Calculated properties

Calculations on cubic PbNbO3 (#221) with PBEsol+DMFT yield a largest lasting moment of a d shell in the paramagnet of 0.171 μB and a largest instantaneous moment of a d shell of 1.487 μB.
Calculations on MnPtGe (P-6m2) with PBEsol+DMFT yield a largest lasting moment of a d shell in the paramagnet of 3.507 μB and a largest instantaneous moment of a d shell of 3.668 μB.
Calculations on gupeiite (triiron silicide) with PBEsol+DMFT yield a largest lasting moment of a d shell in the paramagnet of 2.358 μB and a largest instantaneous moment of a d shell of 2.619 μB.
With PBEsol+DMFT, we obtain for rhombohedral titanium disulphide (TiS2) (#160) a largest lasting moment of a d shell in the paramagnet of 0.044 μB and a largest instantaneous moment of a d shell of 1.455 μB.
With PBEsol+DMFT, we obtain for beta-Mn3Al9Si a largest lasting moment of a d shell in the paramagnet of 0.857 μB and a largest instantaneous moment of a d shell of 2.062 μB.
With PBEsol+DMFT, we obtain for Bi incorporated on the Sb sublattice in PbSb2O6-type manganese(II) antimonate (with 25% bismuth) a largest lasting moment of a d shell in the paramagnet of 4.875 μB and a largest instantaneous moment of a d shell of 4.887 μB.
Calculations on Si substituting for Sn in VPd9Sn2 (P4/mmm) (1 in 4) with PBEsol+DMFT yield a largest lasting moment of a d shell in the paramagnet of 1.703 μB and a largest instantaneous moment of a d shell of 2.414 μB.
Calculations on VMnNiGa (F-43m) with PBEsol+DMFT yield a largest lasting moment of a d shell in the paramagnet of 0.516 μB, a largest instantaneous moment of a d shell of 1.981 μB and a mass enhancement of the quasiparticles of 1.507.
Calculations on Co incorporated on the Cu sublattice in tetragonal CaCuSn (#129) (1 out of 8) with PBEsol+DMFT yield a largest lasting moment of a d shell in the paramagnet of 0.997 μB and a largest instantaneous moment of a d shell of 1.595 μB.
Calculations on a neutral O vacancy (next to 4 Cr) in MgCr2O4 (Cmcm) (42-atom cell) with PBEsol+DMFT (remark: not the ground state) yield a largest lasting moment of a d shell in the paramagnet of 3.102 μB and a largest instantaneous moment of a d shell of 3.268 μB.
With PBEsol+DMFT, we obtain for a neutral vacant Fe site (next to 7 Al and 5 Fe) in monoclinic Fe3Al4 (#12) (42-site supercell) a largest lasting moment of a d shell in the paramagnet of 1.493 μB and a largest instantaneous moment of a d shell of 2.127 μB.
Calculations on monoclinic ordered NiSe1.5S0.5 (#12) with PBEsol+DMFT yield a largest lasting moment of a d shell in the paramagnet of 0.089 μB, a largest instantaneous moment of a d shell of 1.095 μB and a mass enhancement of the quasiparticles of 1.152.
With PBEsol+DMFT, we obtain for the (0 0 1) tetragonal HfMn4As2 surface (#136) (9.4 Å thick) a largest lasting moment of a d shell in the paramagnet of 2.835 μB and a largest instantaneous moment of a d shell of 3.177 μB.
With PBEsol+DMFT, we obtain for Al incorporated on the Fe sublattice in L12 Ni3Fe (1 out of 8) a largest lasting moment of a d shell in the paramagnet of 2.584 μB and a largest instantaneous moment of a d shell of 2.792 μB.
With PBEsol+DMFT, we obtain for MnAuAg (I4mm) a largest lasting moment of a d shell in the paramagnet of 3.892 μB and a largest instantaneous moment of a d shell of 3.971 μB.
Calculations on a (001) thin film of Fe3Pt2 (t_film ≈ 9 Å, surface ∥ parent {100}_cubic, outermost Fe → Ru) with PBEsol+DMFT yield a largest lasting moment of a d shell in the paramagnet of 2.504 μB and a largest instantaneous moment of a d shell of 2.749 μB.